Compound & System & Theory & Remark & Result \\
\hline
Nb diffusion along the coincident-site Cu(111)/Si3N4(0001) heterointerface (β-Si3N4) & periodic interface cell with 9:1 surface cells, 0° between the lattices, Si3N4 strain -0.3% × -0.3% & r2SCAN & this method missed its lab check; an idealized interface; may depend on the cell's width & migration barrier of the Nb interstitial or interstitialcy (along [-101]) 1.26 eV; migration barrier of the Nb interstitial or interstitialcy (along [1-21]) 1.26 eV \\
Nb diffusion along the Σ7 (21-30)[0001] symmetric tilt grain boundary in hcp Ru & - & RPBE & the same calculation in r2SCAN missed its lab check; may depend on the cell's width & migration barrier of the Nb interstitial or interstitialcy (along [0001]) 2.07 eV; migration barrier of the Nb interstitial or interstitialcy (along [4-510]) 3.55 eV \\